Simulation summary

In substituting for Mn in K2MnCl4Br2 (space group I4/mmm) (1 in 4) was studied in OFR2 (remark: doubtful: the moment doesn't fit the electron count, so bands are partly filled on this k-mesh), where its cell spin magnetic moment equals 9.33 μB and its largest local spin magnetic moment μ$_{spin}$ equals 2.937 μB.